We ran r2SCAN on C1 Rh1 V2 (space group No. 160) and found that its EFG Vzz (Rh) is -0.48 ×10²¹ V/m², its η of the EFG at Rh is 0.00, its EFG Vzz (C) is 0.26 ×10²¹ V/m² and its η of the EFG at C is 0.00.
We ran r2SCAN on Al5 Ba6 N1 (space group No. 167) and found that its EFG Vzz (Ba) is -8.09 ×10²¹ V/m², its η of the EFG at Ba is 0.55, its absolute value of eQV_zz/h at the barium nucleus is 46.2 MHz, its maximum barium nuclear quadrupole resonance (NQR) frequency is 24.2 MHz, its EFG Vzz (N) is 0.98 ×10²¹ V/m² and its η of the EFG at N is 0.00.
When As2 Pd8 Sb1 (space group No. 12) is calculated with r2SCAN, the EFG Vzz (Sb) is -10.2 ×10²¹ V/m², the η of the EFG at Sb is 0.74, the absolute value of eQV_zz/h at the antimony nucleus is 134 MHz, the maximum antimony nuclear quadrupole resonance (NQR) frequency is 37.0 MHz, the EFG Vzz (As) is -4.26 ×10²¹ V/m² and the η of the EFG at As is 0.47.
We ran r2SCAN on Ba2CoZn4 (space group I4/mmm) and found that its EFG Vzz (Ba) is -3.33 ×10²¹ V/m², its η of the EFG at Ba is 0.02, its absolute value of eQV_zz/h at the barium nucleus is 19.0 MHz, its maximum barium nuclear quadrupole resonance (NQR) frequency is 9.49 MHz, its EFG Vzz (Co) is 6.41 ×10²¹ V/m² and its η of the EFG at Co is 0.04.
When Ba2CrTiO6 (space group I4/mmm) is calculated with r²SCAN+U, the EFG Vzz (Ba) is 3.00 ×10²¹ V/m², the η of the EFG at Ba is 0.00, the absolute value of eQV_zz/h at the barium nucleus is 17.1 MHz, the maximum barium nuclear quadrupole resonance (NQR) frequency is 8.56 MHz, the EFG Vzz (Cr) is -6.64 ×10²¹ V/m² and the η of the EFG at Cr is 0.00.
We ran r²SCAN+rVV10 on C8H20Cu4N2O18P4 (space group No. 2) and found that its EFG Vzz (N) is -6.92 ×10²¹ V/m², its η of the EFG at N is 0.43, its absolute value of eQV_zz/h at the nitrogen nucleus is 3.42 MHz and its maximum nitrogen nuclear quadrupole resonance (NQR) frequency is 2.93 MHz.
We ran r2SCAN on Lu5Ge3O (space group I4/mcm) and found that its EFG Vzz (O) is 0.09 ×10²¹ V/m², its η of the EFG at O is 0.00, its absolute value of eQV_zz/h at the oxygen nucleus is 0.055 MHz and its maximum oxygen nuclear quadrupole resonance (NQR) frequency is 0.017 MHz.
We ran r2SCAN on Ir1 La1 Se3 (space group No. 62) and found that its EFG Vzz (La) is 2.89 ×10²¹ V/m², its η of the EFG at La is 0.71, its absolute value of eQV_zz/h at the lanthanum nucleus is 14.4 MHz and its maximum lanthanum nuclear quadrupole resonance (NQR) frequency is 2.92 MHz.